r2SCAN meta-GGA run on monoclinic Zr5TiN6 [C2/m, no. 12], dilute limit of Ge doping finished: solution energy of Ge on the Ti site = 2.56 eV, ΔH_sol(Ge on Ti site) at saturation = 2.56 eV, volume change per Ge atom substituting for Ti = 5.5 Å3
a hydrogen-like model (on r2SCAN+rVV10's band mass) run on monoclinic ordered Bi2Se0.5S2.5 [C2/m, no. 12], Cu_{i} defect (remark: a hydrogen-like estimate) finished: donor ionization energy ΔED from the conduction band edge = 0.00 eV
r2SCAN meta-GGA run on tetragonal TiTa2Nb2 [I4/mmm, no. 139] finished: average volume per atom = 17.9 Å³/atom
r2SCAN meta-GGA run on (010) orthorhombic Cu11Sb3 surface [Amm2, no. 38] finished: surface formation energy = 0.78 J m-2